compound, space group, theory, electron band mass [m0]
Pb2HgO2I2, C2/m, r2SCAN+rVV10, 0.48